Simulation summary

SbTe4 (space group P4/mcc, No. 124), -2.25% biaxial strain in the (001) plane, other dimensions held
functional: DFT (PBE)
average nearest-neighbor distance ⟨d_NN⟩: 2.954 Å
shortest Te–neighbor distance in the first coordination shell: 2.888 Å
maximum first-shell bond length around tellurium: 2.888 Å

ordered AgZn0.5Hg0.5AsS3 (space group P1, No. 1), on the lattice of Ag2CdHgAs2S6
functional: DFT (r2SCAN)
average nearest-neighbor distance ⟨d_NN⟩: 2.351 Å
mean distance d_avg of the 4 nearest atoms from the Zn site: 2.391 Å

Ag5CuSn2 (space group Pmm2), +6.75% shear strain between [010] and [100]
functional: DFT (PBE)
average nearest-neighbor distance ⟨d_NN⟩: 2.879 Å
shortest Ag–neighbor distance in the first coordination shell: 2.838 Å
maximum first-shell bond length around silver: 3.090 Å

BiTeCl (bismuth tellurium chloride) (space group P63mc, No. 186), +1.5% uniaxial strain along [0001], other dimensions held
functional: r2SCAN+D3(BJ)
average nearest-neighbor distance ⟨d_NN⟩: 2.989 Å
shortest Bi–neighbor distance in the first coordination shell: 2.976 Å
maximum first-shell bond length around bismuth: 3.016 Å

Sb2SeTe2, sheet, +3% uniaxial strain along a shortest lattice vector, other dimensions held
functional: DFT (PBE)
average nearest-neighbor distance ⟨d_NN⟩: 3.012 Å
vertical distance between the top and bottom atoms: 6.991 Å
shortest Te–neighbor distance in the first coordination shell: 3.005 Å
maximum first-shell bond length around tellurium: 3.022 Å

IrRh2Co3 (space group Cm, No. 8), +6.75% shear strain between [010] and [001]
functional: DFT (PBEsol)
average nearest-neighbor distance ⟨d_NN⟩: 2.484 Å
shortest Ir–neighbor distance in the first coordination shell: 2.489 Å
maximum first-shell bond length around iridium: 2.692 Å

CuGaS2 (copper thiogallate) (space group P3m1, No. 156)
functional: DFT (PBEsol)
remark: doubtful
average nearest-neighbor distance ⟨d_NN⟩: 2.229 Å
shortest S–neighbor distance in the first coordination shell: 2.201 Å

Ta3FeS6 (space group P6322, No. 182), -1.5% uniaxial strain along [0001], other dimensions held
functional: DFT (PBEsol)
average nearest-neighbor distance ⟨d_NN⟩: 2.311 Å
shortest Ta–neighbor distance in the first coordination shell: 2.434 Å
maximum first-shell bond length around tantalum: 2.473 Å

InAl2NP2 (space group I-4m2, No. 119), on the lattice of InAl2NAs2
functional: DFT (PBE)
average nearest-neighbor distance ⟨d_NN⟩: 2.281 Å
mean distance d_avg of the 4 nearest atoms from the P site: 2.474 Å

HgGaSSe, sheet
functional: DFT (PBE)
average nearest-neighbor distance ⟨d_NN⟩: 2.518 Å
vertical distance between the top and bottom atoms: 5.628 Å
a-axis lattice constant: 3.566 Å
mean distance d_avg of the 4 nearest atoms from the Hg site: 2.778 Å

Sr3CdF8 (space group Pm-3m, No. 221), on the lattice of Ca3CdF8
functional: DFT (PBE)
average nearest-neighbor distance ⟨d_NN⟩: 2.347 Å
mean distance d_avg of the 8 nearest atoms from the Sr site: 2.407 Å

In2BiSbSe3Te3, sheet
functional: DFT (PBEsol)
average nearest-neighbor distance ⟨d_NN⟩: 2.771 Å
vertical distance between the top and bottom atoms: 7.240 Å
a-axis lattice constant: 4.148 Å
lattice parameter b: 7.181 Å
In-site bond distance averaged over the first neighbor shell: 2.891 Å

WS2, sheet, +2% biaxial strain in its plane
functional: DFT (PBEsol)
average nearest-neighbor distance ⟨d_NN⟩: 2.413 Å
vertical distance between the top and bottom atoms: 3.092 Å
shortest S–neighbor distance in the first coordination shell: 2.413 Å
maximum first-shell bond length around sulfur: 2.413 Å

SrGaGeH (space group P3m1), +2% biaxial strain in the (10-10) plane, other dimensions held
functional: DFT (PBE)
average nearest-neighbor distance ⟨d_NN⟩: 2.171 Å
shortest H–neighbor distance in the first coordination shell: 1.814 Å
maximum first-shell bond length around hydrogen: 1.814 Å

RuNi2Si6 (space group P-3m1, No. 164), +4.5% shear strain between [11-20] and [1-100]
functional: DFT (PBE)
average nearest-neighbor distance ⟨d_NN⟩: 2.361 Å
shortest Si–neighbor distance in the first coordination shell: 2.336 Å
maximum first-shell bond length around silicon: 2.984 Å

GaSb3As4 (space group R3m, No. 160), on the lattice of GaAl3As4
functional: DFT (LDA)
average nearest-neighbor distance ⟨d_NN⟩: 2.558 Å
mean distance d_avg of the 4 nearest atoms from the Sb site: 2.616 Å

TaWMo2 (space group P2/m), +2% biaxial strain in the (001) plane, other dimensions held
functional: DFT (PBE)
average nearest-neighbor distance ⟨d_NN⟩: 2.782 Å
shortest W–neighbor distance in the first coordination shell: 2.785 Å
maximum first-shell bond length around tungsten: 2.842 Å

Fe3Co3Mg2C2 (space group P4mm), on the lattice of Fe3Co3Zn2C2
functional: DFT (PBEsol)
average nearest-neighbor distance ⟨d_NN⟩: 1.999 Å
mean distance d_avg of the 12 nearest atoms from the Mg site: 2.622 Å

Cs2SiSe3 (space group C2/m, No. 12), +1.8% shear strain between [001] and [010]
functional: DFT (PBEsol)
average nearest-neighbor distance ⟨d_NN⟩: 2.691 Å
shortest Cs–neighbor distance in the first coordination shell: 3.531 Å
maximum first-shell bond length around cesium: 4.037 Å

GaSe, sheet
functional: DFT (PBE)
average nearest-neighbor distance ⟨d_NN⟩: 2.479 Å
vertical distance between the top and bottom atoms: 5.312 Å
a-axis lattice constant: 3.848 Å
lattice parameter b: 22.47 Å
mean distance d_avg of the 3 nearest atoms from the Se site: 2.509 Å

NiCl2 (nickel dichloride), sheet, on the lattice of ZnCl2
functional: DFT (PBEsol)
average nearest-neighbor distance ⟨d_NN⟩: 2.385 Å
vertical distance between the top and bottom atoms: 2.494 Å
mean distance d_avg of the 6 nearest atoms from the Ni site: 2.385 Å

Cd2Zn3SeTe4 (space group Imm2), on the lattice of Hg2Zn3SeTe4
functional: DFT (LDA)
average nearest-neighbor distance ⟨d_NN⟩: 2.619 Å
mean distance d_avg of the 4 nearest atoms from the Cd site: 2.728 Å

Ga2InHf2N5 (space group R-3m), on the lattice of Sc2InHf2N5
functional: DFT (PBE)
average nearest-neighbor distance ⟨d_NN⟩: 2.259 Å
mean distance d_avg of the 6 nearest atoms from the Ga site: 2.234 Å

BP (boron monophosphide), sheet
functional: DFT (PBE)
average nearest-neighbor distance ⟨d_NN⟩: 1.855 Å
vertical distance between the top and bottom atoms: 0.000 Å
a-axis lattice constant: 3.212 Å
mean distance d_avg of the 3 nearest atoms from the P site: 1.855 Å

VOCl (vanadium oxymonochloride), sheet, -2% biaxial strain in its plane
functional: DFT (r2SCAN)
average nearest-neighbor distance ⟨d_NN⟩: 2.086 Å
vertical distance between the top and bottom atoms: 5.345 Å
shortest V–neighbor distance in the first coordination shell: 1.947 Å
maximum first-shell bond length around vanadium: 2.365 Å

TiV2NbO8 (space group Pm, No. 6), +2% biaxial strain in the (010) plane, other dimensions held
functional: DFT (PBEsol)
average nearest-neighbor distance ⟨d_NN⟩: 1.864 Å
shortest V–neighbor distance in the first coordination shell: 1.774 Å
maximum first-shell bond length around vanadium: 2.000 Å

Cr2FeRuN (space group P4/mmm, No. 123), +2% biaxial strain in the (110) plane, other dimensions held
functional: DFT (PBEsol)
average nearest-neighbor distance ⟨d_NN⟩: 2.040 Å
shortest N–neighbor distance in the first coordination shell: 1.866 Å
maximum first-shell bond length around nitrogen: 1.902 Å

V2TaNbO8 (space group Imm2), -2.4% uniaxial strain along [010], other dimensions held
functional: DFT (PBE)
average nearest-neighbor distance ⟨d_NN⟩: 1.962 Å
shortest V–neighbor distance in the first coordination shell: 1.933 Å
maximum first-shell bond length around vanadium: 2.041 Å

HfSSe, sheet
functional: DFT (PBEsol)
average nearest-neighbor distance ⟨d_NN⟩: 2.561 Å
vertical distance between the top and bottom atoms: 3.204 Å
a-axis lattice constant: 3.649 Å
lattice parameter b: 6.311 Å
mean distance d_avg of the 6 nearest atoms from the Hf site: 2.590 Å

Sn3ZnO4, sheet, +3% biaxial strain in its plane
functional: DFT (PBEsol)
average nearest-neighbor distance ⟨d_NN⟩: 2.106 Å
vertical distance between the top and bottom atoms: 2.303 Å
shortest Sn–neighbor distance in the first coordination shell: 2.214 Å
maximum first-shell bond length around tin: 2.306 Å

WSeO6 (space group P4/mmm, No. 123), on the lattice of WMoO6
functional: DFT (PBEsol)
average nearest-neighbor distance ⟨d_NN⟩: 1.896 Å
mean distance d_avg of the 6 nearest atoms from the Se site: 1.896 Å

Hf3Zr2C2N3 (space group R3m, No. 160), +1.6% biaxial strain in the (0001) plane, other dimensions held
functional: DFT (PBE)
average nearest-neighbor distance ⟨d_NN⟩: 2.306 Å
shortest N–neighbor distance in the first coordination shell: 2.275 Å
maximum first-shell bond length around nitrogen: 2.401 Å